Computed values

Crystal & Space group & Theory & Bulk modulus B$_0$ [GPa] \\
\hline
TaSiC$_2$ & P-4m2 & GGA-PBE & 193 \\